Computed values

Task: estimate the derived from DFT (r²SCAN) result for BaSrBiSbO6 (R3, No. 146).
Answer: r2SCAN mean-field band gap underlying one-shot GW 2.59 eV

Task: estimate the DFT (r²SCAN) result for Mg2AlCr3S8 (R-3m) (start: r²SCAN).
Answer: r2SCAN mean-field band gap underlying one-shot GW 2.15 eV

Task: estimate the derived from DFT (r²SCAN) result for KCuO2 (Cmcm, No. 63).
Answer: r2SCAN mean-field band gap underlying one-shot GW 1.27 eV

Task: estimate the derived from DFT (r²SCAN) result for Zn2As2O7 (C2/c, No. 15).
Answer: r2SCAN mean-field band gap underlying one-shot GW 2.88 eV

Task: estimate the DFT (r²SCAN) result for Ni2GeO4 (Fd-3m) (start: r²SCAN).
Answer: r2SCAN mean-field band gap underlying one-shot GW 2.37 eV

Q: What does derived from DFT (r²SCAN) give for Hg2ZnTe3 (Cc)?
A: The r2SCAN mean-field band gap underlying one-shot GW is 0.23 eV.

Task: estimate the derived from DFT (r²SCAN) result for MgZn2Te3 (Cc, No. 9).
Answer: r2SCAN mean-field band gap underlying one-shot GW 2.21 eV

Q: What does derived from DFT (r²SCAN) give for Ra8Bi4O17 (Cm, No. 8)?
A: The r2SCAN mean-field band gap underlying one-shot GW is 1.35 eV.

Task: estimate the derived from DFT (r²SCAN) result for chalcopyrite-type LiPN2.
Answer: r2SCAN mean-field band gap underlying one-shot GW 4.35 eV

Task: estimate the derived from DFT (r²SCAN) result for Ba8Bi4O17 (Cm, No. 8).
Answer: r2SCAN mean-field band gap underlying one-shot GW 1.31 eV

Task: estimate the derived from DFT (r²SCAN) result for KInTe2 (I4/mcm, No. 140).
Answer: r2SCAN mean-field band gap underlying one-shot GW 1.41 eV

Q: What does derived from DFT (r²SCAN) give for Ag2GaAlS4 (I-4, No. 82)?
A: The r2SCAN mean-field band gap underlying one-shot GW is 2.03 eV.

Task: estimate the derived from DFT (r²SCAN) result for NaBiHf2O6 (Imm2, No. 44).
Answer: r2SCAN mean-field band gap underlying one-shot GW 3.62 eV

Q: What does derived from DFT (r²SCAN) give for CdSb2O6 (P-31m, No. 162)?
A: The r2SCAN mean-field band gap underlying one-shot GW is 2.42 eV.

Task: estimate the derived from DFT (r²SCAN) result for Au4Sb2O5 (Pnna).
Answer: r2SCAN mean-field band gap underlying one-shot GW 1.57 eV

Task: estimate the derived from DFT (r²SCAN) result for Ag2CdSiS4 (Pc, No. 7).
Answer: r2SCAN mean-field band gap underlying one-shot GW 1.86 eV

Task: estimate the derived from DFT (r²SCAN) result for InNbO4 (P2/c).
Answer: r2SCAN mean-field band gap underlying one-shot GW 3.77 eV

Task: estimate the derived from DFT (r²SCAN) result for cubic Mg3N2.
Answer: r2SCAN mean-field band gap underlying one-shot GW 2.22 eV